Compound  Symmetry  System  Method  Remark  e²qQ/h for ¹⁷O [MHz]
monoclinic HfO2  P21/c  Mn on Hf's site, charge -2, spin 5/2, about C1 symmetry, nucleus: O with 2 Hf at 1.98 to 2.05 Å and 1 Mn at 2.11 Å, 2.11 Å from the atom with the most spin  r2SCAN on HSE06 geometries  the sign means little, as η is near 1  0.50